Calculated properties

| Formula | System | Theory | Remark | Result |
|---|---|---|---|---|
| gaseous Mn(CO)(NH3) | name: ammine(carbonyl)manganese | ωB97M-V//ωB97X-D3(BJ) | not checked against measurements; spin-contaminated; a ground state's spin is unsure | adiabatic electron affinity 0.16 eV |
| gaseous SiI(OMe)3 | name: iodotrimethoxysilane | CCSD(T)//ωB97X-D3(BJ) | not checked against measurements; the ion is at best metastable | adiabatic electron affinity -0.11 eV; anion vertical detachment energy 1.97 eV |
| gaseous Ru(CO)4(NCMe) | name: (acetonitrile)tetracarbonylruthenium | PBE0-D3(BJ)//ωB97X-D3(BJ) | not checked against measurements; the ion may have a lower form | adiabatic electron affinity (the anion is in loosely held pieces) 1.46 eV |
| gaseous Mo(NCMe)2 | name: bis(acetonitrile)molybdenum | B2GP-PLYP-D3(BJ)//ωB97X-D3(BJ) | not checked against measurements; the ion may have a lower form | adiabatic electron affinity 1.09 eV |
| gaseous Cu(CO) | name: carbonylcopper | r2SCAN-D4//ωB97X-D3(BJ) | not checked against measurements; a ground state's spin is unsure; this method's vertical and adiabatic electronic energies are in an impossible order, so at least one is poor | adiabatic electron affinity (the anion is in loosely held pieces) 0.43 eV |
| gaseous Ni(CO)3(NCMe) | name: (acetonitrile)tricarbonylnickel | r2SCAN-D4//ωB97X-D3(BJ) | not checked against measurements; the double hybrid and the other functionals disagree; the ion may have a lower form | adiabatic electron affinity (the anion is in loosely held pieces) 1.10 eV |
| gaseous CrO3 | name: chromium trioxide | r2SCAN-D4//ωB97X-D3(BJ) | the double hybrid and the other functionals disagree | adiabatic electron affinity 3.61 eV |
| gaseous Nb(NtBu)F | name: (tert-butylimido)fluoroniobium | CCSD(T)//ωB97X-D3(BJ) | not checked against measurements; a ground state's spin is unsure | adiabatic electron affinity 1.23 eV; anion vertical detachment energy 1.47 eV |